Calculated properties

Compound & Symmetry & Case & Theory & Result \\
\hline
TaNbB3 & Amm2 & 1 + 1 superlattice & LDA & density of states within about 0.4 eV of the Fermi level 0.276 states/eV per atom \\
LaGdTa2O8 & P2 & superlattice, 1/1 stacking & PBEsol & volume 13.0 Å³/atom \\
LaZrCo2SiGe & P2/c & superlattice, 2/2 stacking & r²SCAN & density of states within about 0.4 eV of the Fermi level 0.694 states/eV per atom \\
NaPoS2 & I4_1/amd & - & PET-MAD-S 1.6 (machine-learned potential) & shear modulus (Hill average) 23.23 GPa; Young's modulus (Hill average) 60.16 GPa; elastic constant C11 119.6 GPa; elastic constant C12 31.16 GPa; elastic constant C13 13.83 GPa; elastic constant C33 90.90 GPa \\